Simulation summary

thermal atomic layer deposition of Ru on Ru(0001) from Ru(chd)(CO)₃ and (CH₃)₃CNH₂, with the metal precursor dosed first, doses: 10 Pa for 2 s then 100 Pa for 10 s, with 5 s purges, chd: 1,3-cyclohexadiene | a mean-field microkinetic model on r2SCAN+rVV10//rev-vdW-DF2 (worse than guessing on published processes) (remark: this model missed its lab check; the model has no sink for the precursor's carbon, so any that stays limits growth; no growth of Ru, with solid C favoured; that may be false, as this functional puts deposition too far uphill; not yet steady) | net Ru growth per cycle (100 °C): 0.069 atoms/nm²